Compound, Symmetry, Functional, Remark, Energy relative to the P63mc structure [meV/atom]
MoN (molybdenum mononitride), P63/mmc, optB88-vdW, doubtful: it includes the strain energy of another functional's geometry, 14.16